{"formula": "ordered Tl2CSe2.5S0.5", "sg": "P1", "xc": "revPBE0", "remark": "doubtful: it includes the strain energy of another functional's geometry", "excess enthalpy over a mechanical mixture of C2/c Tl2CS3 and C2/c Tl2CSe3 [meV/atom]": -2.235}